At the PBEsol level, the band of the antisymmetric deformation of CH3 bonded to C (4 modes per cell) at the reacting site after the step O-H* + Ru(EtCp)(dmpd) → O-Ru(dmpd)* + EtCpH (dmpd = 2,4-dimethylpentadienyl) on α-cristobalite SiO2(101) with 4.9 single silanols per nm² (1.6 nm² cell) (remark: not checked against measurements; the product may have lower forms) shows a per-cell infrared absorption intensity for light polarized normal to the surface of 9.7 km/mol.